Formula  Symmetry  System  Functional  Remark  Result
CrSi2-type WAl2  -  at p = 2 GPa  SG4  -  calculated band gap 0.0 eV
CoIr2In3  P-3m1, No. 164  -  DFT-PBEsol  -  elastic constant C44 30.44 GPa; Poisson's ratio (Hill average) 0.420; longitudinal speed of sound in a polycrystal 3.998 km/s; transverse speed of sound in a polycrystal 1.481 km/s; elastic Debye temperature 198.4 K
TiMnCo2  P4/mmm, No. 123  -  MACE-MPA-0 (machine-learned potential)  -  volume 12 Å³/atom
TiSeHBr  R3m, No. 160  cell parameters taken from HfSeHBr  evGW0@r²SCAN  -  calculated smallest direct gap 2.297 eV
Nb4Ir3Pt  P2/m, No. 10  at p = 2.5 GPa  DFT-PBEsol  -  volume 15 Å³/atom
Ti2WCu6  P6/mmm, No. 191  -  PET-MAD-S 1.6 (machine-learned potential)  -  formation energy 0.0 eV/atom
C2H7ClN4O4Se  P-1, No. 2  -  optPBE-vdW  doubtful  electron effective mass 4.03 m_e
CdPb2SnS4  C2/m, No. 12  cell parameters taken from MgPb2SnS4  DFT-PBEsol  -  elastic Debye temperature 232.8 K
Fe5Pt2  C2/m  on the lattice of Fe5Co2  DFT-PBEsol  -  density of states within about 0.2 eV of the Fermi level 1.138 states/eV per atom; spin polarisation near the Fermi level 2.18 %; largest spin moment on one atom 2.337 μB
Pb2SeBr2  R-3m, No. 166  uniaxial ε_[1-100] = -3.6%, ε⊥ = 0  r²SCAN+rVV10  -  mean distance to the nearest neighbour 3.013 Å; shortest distance from Se to its first shell of neighbours 3.039 Å; longest distance from Se to its first shell of neighbours 3.073 Å
Hg4ZnSe4Te  Imm2, No. 44  -  SevenNet-l3i5 (machine-learned potential)  without LO-TO splitting  highest zone-center phonon 175 cm-1
Hf3CdHg2Ga6  C2/m  at 9 GPa  DFT-PBEsol  -  density of states within about 0.4 eV of the Fermi level 0.298 states/eV per atom